Task: estimate the r2SCAN+rVV10 result for NaAlVO₄ (space group I4̄).
Answer: total magnetic moment per atom 0.1 Bohr magnetons per atom

Task: estimate the PBEsol result for hexagonal Fe₂Ge.
Answer: total magnetic moment per atom 1.1 Bohr magnetons per atom